First-principles data

We ran SevenNet-0+D3(BJ) (machine-learned potential) on B_Al (site 1 of 2) in In2Ga2Al3Sb7 [Imm2] (1-in-6 replacement) and found that its substitution energy is 1.83 eV.

When Ti_Li^{×} in LiTi3O6 [R3] (40-atom supercell, referenced to the pure elements) is calculated with mBEEF (remark: doubtful: it includes the strain energy of another functional's geometry), the formation energy is 0.62 eV.

When a neutral Ta interstitial in Ta2AlC [R3m] (28-atom cell) is calculated with hybrid DFT (HSE06), the density of states within about 0.4 eV of the Fermi level is 0.287 states/eV per atom.

When NaMg2InSe4 [Ama2] is calculated with DFT (r2SCAN), the median energy of the optical transitions is 6.127 eV.

When the (001) facet of BiTeS [C2/m] (film 11.3 angstroms in thickness) is calculated with DFT (PBEsol) (remark: doubtful: the k-mesh, or the interpolation on it, may be too coarse), the surface energy is 0.25 J/m².

We ran DFT (r2SCAN) on In_Sc^{×} (10-fold site) in Sc4In2O [I4/mmm] (35-atom supercell, referenced to the pure elements) and found that its formation energy is 1.09 eV.

We ran r2SCAN+D4 on the (11-20) facet of Ag3Cu2Al3 [P3m1] (film 7.1 angstroms in thickness) and found that its work function is 4.30 eV.

We ran DFT (r2SCAN) on IrPtPd4Ge8 [P-1] and found that its volume is 17.0 Å³ per atom.

We ran hybrid DFT (HSE06) on Rb2CdPb [Cmcm] and found that its computed widest gap near the Fermi level is 0.445 eV and its computed gap between filled and empty levels is 0.445 eV.

When Co3CuAl4 [P4/mmm] is calculated with DFT (r2SCAN), the lattice constant a is 2.822 Å and the lattice constant c is 11.70 Å.

When the (11-20) facet of LiBa2CuP2 [P-6m2] (film 6.4 angstroms in thickness) is calculated with r2SCAN+D3(BJ), the surface energy is 0.94 J/m².

We ran HISS on a (11-20) slab of YTlGeBr6 (about 14 Å thick, orientation given in the ordered crystal's axes, with chlorine in place of the outermost bromine) and found that its computed smallest direct gap is 4.486 eV.

When HfZr2S2Se4 [Cm] is calculated with HSE06+D3(BJ) (remark: doubtful: it includes the strain energy of another functional's geometry), the formation energy is -1.64 eV per atom.

We ran DFT (PBEsol) on Sr2Ag [Pnma] and found that its density of states within about 0.4 eV of the Fermi level is 0.787 states/eV per atom, its shear modulus (Hill average) is 9.49 GPa, its Young's modulus (Hill average) is 24.77 GPa, its Poisson's ratio (Hill average) is 0.304, its longitudinal speed of sound in a polycrystal is 2.793 km/s and its transverse speed of sound in a polycrystal is 1.482 km/s.

When GaAl5As3Sb3 [P3m1] is calculated with DFT (r2SCAN), the lattice constant a is 4.193 Å and the lattice constant c is 20.57 Å.

We ran hybrid DFT (HSE06) on the (11-20) facet of Ir3Si2 [P-3m1] (film 4.0 angstroms in thickness) and found that its work function is 5.17 eV.